Calculated properties

1. bare (111)-oriented copper surface, F atom (bonded to 2 Cu of the surface; one of 3 alike) of reacted SF6 (split into F3S (with no bond to the surface) and 3 × F (on Cu)), surface coverage 1.14 nm⁻²: r2SCAN+rVV10 (remark: other products may be lower) adsorbate–substrate bond distance d(F–Cu) 2.10 Å, vertical position with respect to the top non-H surface atom prior to adsorption 1.7 Å